DFT results

* tetragonal CaGePd$_{2}$Si (P4/nmm, no. 129), neutral palladium-on-calcium antisite defect (Pd$_\text{Ca}$), 30 atoms/cell: DFT-r2SCAN DOS within ~0.4 eV of E$_{F}$ 0.423 states/eV per atom
* ZrRuAu2 (P4/mmm), neutral N interstitial, 32-atom cell: DFT-r2SCAN DOS within ~0.4 eV of E$_{F}$ 0.309 states/eV per atom
* cubic Rh (Fm$\bar{3}$m, no. 225), substitutional zinc atom (Zn$_\text{Rh}$), 1 of 27 replaced: DFT-PBEsol DOS within ~0.4 eV of E$_{F}$ 1.386 states/eV per atom
* tetragonal In$_{4}$SbSe$_{3}$ (I4/mmm, no. 139), neutral selenium vacancy (V$_\text{Se}$) (site 1 of 2), 32 atoms/cell: DFT-HSE06 DOS within ~0.4 eV of E$_{F}$ 0.260 states/eV per atom
* trigonal In$_{3}$Ni$_{2}$ (P$\bar{3}$m1, no. 164), molybdenum on the nickel site (Mo$_\text{Ni}$), 1 of 12 replaced: DFT-r2SCAN DOS within ~0.4 eV of E$_{F}$ 0.427 states/eV per atom
* monoclinic LaSb$_{6}$Y$_{5}$ (C2/m, no. 12): DFT-PBEsol DOS within ~0.4 eV of E$_{F}$ 0.165 states/eV per atom
* monoclinic ordered In$_{0.5}$Al$_{0.5}$S (C2/m, no. 12), iodine on the sulfur site (I$_\text{S}$) (2-fold site), 1 of 16 replaced: rMS-RPBEl DOS within ~0.4 eV of E$_{F}$ 0.057 states/eV per atom
* triclinic ordered HfNbSe$_{1.5}$S$_{0.5}$Te$_{2}$ (P1, no. 1): HSE06+D3(BJ) (remark: doubtful: the average over energy may be far from the value at the Fermi level itself, and can even change the other way) DOS within ~0.4 eV of E$_{F}$ 0.403 states/eV per atom
* tetragonal Ag$_{2}$Ba$_{2}$Mg (P4/mbm, no. 127), aluminum on the magnesium site (Al$_\text{Mg}$), 1 of 6 replaced: DFT-HSE06 DOS within ~0.4 eV of E$_{F}$ 0.603 states/eV per atom
* cubic AsU (Fm$\bar{3}$m, no. 225), zinc on the arsenic site (Zn$_\text{As}$), 1 of 16 replaced: DFT (LDA) DOS within ~0.4 eV of E$_{F}$ 3.103 states/eV per atom, spin polarization near the Fermi level 67.47 %, highest spin magnetic moment among all atomic sites 1.806 Bohr magnetons
* tetragonal Nb$_{2}$Ti (I4/mmm, no. 139): DFT-r2SCAN DOS within ~0.4 eV of E$_{F}$ 1.527 states/eV per atom
* Zr3Rh2AuAl3 (P-62m), neutral Al vacancy, 27-atom cell: DFT-PBEsol DOS within ~0.4 eV of E$_{F}$ 0.484 states/eV per atom